First-principles data

According to r2SCAN meta-GGA, intermetallic CaLaAgSn (F4̄3m, cubic) has an absorption of a small sphere in water (400 to 700 nm) of 17 μm²/μm³ and an absorption of a small sphere in water (700 to 1350 nm) of 6.6 μm²/μm³.